r2SCAN+rVV10 run on Mo8Ta3 (space group C2/m), niobium incorporated on the tantalum sublattice (site 2 of 2), 1 of 9 replaced (remark: doubtful: it includes the strain energy of another functional's geometry) finished: substitution energy = 0.18 eV
r2SCAN run on Cd5S6Zn (space group Pm), aluminum incorporated on the cadmium sublattice (site 1 of 5), 1 of 20 replaced (remark: doubtful) finished: substitution energy = 0.22 eV
PBEsol run on thortveitite-type O7Sc2Si2, ruthenium incorporated on the scandium sublattice, 1 of 8 replaced finished: substitution energy = 8.84 eV
HSE06 run on M-type GdTaO4 (space group C2/c), Zr substituting for Gd, 1 in 4 (remark: doubtful: it includes the strain energy of another functional's geometry) finished: substitution energy = 2.43 eV
r2SCAN run on Ti2Rh (space group I4/mmm), Sb substituting for Ti, 1 in 18 finished: substitution energy = 0.11 eV
PBEsol run on AgCrS4Ti (space group P2/m), cadmium incorporated on the silver sublattice (site 1 of 2), 1 of 4 replaced finished: substitution energy = -0.56 eV
PBEsol run on wurtz-kesterite GeLi2Se4Zn, cadmium incorporated on the lithium sublattice (site 1 of 2), 1 of 8 replaced finished: substitution energy = 1.89 eV
HSE06 run on fergusonite LaNbO4 (space group C2/c), Se substituting for O (site 2 of 2), 1 in 16 (remark: doubtful: it includes the strain energy of another functional's geometry) finished: substitution energy = 4.43 eV
PET-OMat-S+D3(BJ) (machine-learned potential) run on AsGa3In4P6 (space group R3m), silicon incorporated on the phosphorus sublattice (site 1 of 6), 1 of 18 replaced finished: substitution energy = 1.19 eV
r2SCAN+rVV10 run on 15R-SZn, bismuth incorporated on the zinc sublattice (site 4 of 5), 1 of 15 replaced finished: substitution energy = 3.42 eV
rMS-RPBEl run on K8Na3Tl13 (space group R-3m), cesium incorporated on the potassium sublattice (12-fold site), 1 of 8 replaced (remark: doubtful: it includes the strain energy of another functional's geometry) finished: substitution energy = 0.21 eV
PBEsol run on Hf3Se10TiZr, antimony incorporated on the selenium sublattice (site 2 of 10) in a sheet, 1 of 20 replaced (remark: doubtful: it relaxed to a cell whose proportions differ from the given one's by over 8%) finished: substitution energy = 2.24 eV
rev-vdW-DF2 run on BaGe2 (space group Pnma), thallium incorporated on the germanium sublattice (site 1 of 3), 1 of 32 replaced (remark: doubtful: it includes the strain energy of another functional's geometry) finished: substitution energy = 0.88 eV
HSE06 run on WZnAl2 (space group I-4m2), Zr substituting for W, 1 in 9 finished: substitution energy = -0.31 eV
PBEsol run on six-layer hexagonal BaO3Ru, titanium incorporated on the ruthenium sublattice (site 2 of 2), 1 of 6 replaced finished: substitution energy = -6.71 eV
MACE-MPA-0 (machine-learned potential) run on AlGaIn4Sb6 (space group C2), silicon incorporated on the indium sublattice (site 2 of 4), 1 of 12 replaced finished: substitution energy = 0.69 eV